Q: What does HSE06 give for zinc-blende ZnO?
A: The computed least direct gap is 2.40 eV.
Measurements on ZnO (F-43m) find a band gap of 3.27 eV (zinc blende).

Q: What does HSE06 give for Li16Zn8Ge8O31(O2) [P1]?
A: The computed least direct gap is 4.34 eV and the computed band gap with spin-orbit coupling is 4.24 eV.